Calculated properties

When the (010) surface of Hf5Zr2N2 (C2/m) (4.4 Å film) is calculated with r2SCAN meta-GGA, the surface formation energy is 1.63 J m-2.